DFT results

rhombohedral Sc2MgZrRh4 [R-3m, No. 166] | r2SCAN meta-GGA | enthalpy of formation -0.95 eV atom⁻¹
monoclinic Cu2(HF)2(HF2)F2 [C2/c, No. 15] | r2SCAN+U | enthalpy of formation -1.61 eV atom⁻¹
orthorhombic Y11Mg9Zn4 [Cmmm, No. 65] | r2SCAN meta-GGA | enthalpy of formation -0.19 eV atom⁻¹
monoclinic K2Cu3As4O12 [C2/m, No. 12] | r2SCAN+U | enthalpy of formation -1.44 eV atom⁻¹
orthorhombic yttrium borate [Pnma, No. 62] | r2SCAN meta-GGA | enthalpy of formation -3.33 eV atom⁻¹
Cs2LiScAs2 [Ibam] | r2SCAN+rVV10 | enthalpy of formation -0.99 eV atom⁻¹
ScPd14Ga [P4/mmm] | r2SCAN meta-GGA | enthalpy of formation -0.34 eV atom⁻¹
tetragonal Ca2VPt3Si4 [P-4m2, No. 115] | r2SCAN meta-GGA | enthalpy of formation -0.90 eV atom⁻¹
triclinic C16H24MgN2O8 [P-1, No. 2] | r2SCAN+rVV10 | enthalpy of formation -0.47 eV atom⁻¹
orthorhombic Sr3PdAs2 [Pnma, No. 62] | r2SCAN+rVV10 | enthalpy of formation -1.19 eV atom⁻¹
rhombohedral Rb4LiCe3S8 [R-3m, No. 166] | r2SCAN+rVV10 | enthalpy of formation -1.87 eV atom⁻¹
rhombohedral Na4NpSb3Te8 [R-3m, No. 166] | r2SCAN+rVV10 | enthalpy of formation -0.73 eV atom⁻¹
tetragonal sodium zinc diphosphate [P42/mnm, No. 136] | r2SCAN meta-GGA | enthalpy of formation -2.33 eV atom⁻¹
Rb2DyYTe4 [P2/m] | r2SCAN+rVV10 | enthalpy of formation -1.66 eV atom⁻¹
monoclinic K5U2Cl12 [C2/m, No. 12] | r2SCAN+U | enthalpy of formation -2.21 eV atom⁻¹
monoclinic Ca3Rh2Zn4 [C2/m, No. 12] | r2SCAN meta-GGA | enthalpy of formation -0.39 eV atom⁻¹
triclinic Ca5TiSn4(BO3)10 [P-1, No. 2] | r2SCAN meta-GGA | enthalpy of formation -2.71 eV atom⁻¹
monoclinic C14H18Br4GeN2 [C2/m, No. 12] | r2SCAN+rVV10 | enthalpy of formation -0.17 eV atom⁻¹
monoclinic TeOF2 [P21, No. 4] | r2SCAN+rVV10 | enthalpy of formation -1.87 eV atom⁻¹
hexagonal RbBa(CO3)F [P-6m2, No. 187] | r2SCAN meta-GGA | enthalpy of formation -2.56 eV atom⁻¹
monoclinic Rb2Li2CeTe4 [C2/m, No. 12] | r2SCAN+rVV10 | enthalpy of formation -1.35 eV atom⁻¹
monoclinic Cs6HBr2Cl3 [C2/m, No. 12] | r2SCAN+rVV10 | enthalpy of formation -1.86 eV atom⁻¹
WIr5 [Cmmm] | r2SCAN meta-GGA | enthalpy of formation -0.24 eV atom⁻¹
trigonal Cr2RhTe6 [P-31m, No. 162] | r2SCAN+rVV10 | enthalpy of formation -0.37 eV atom⁻¹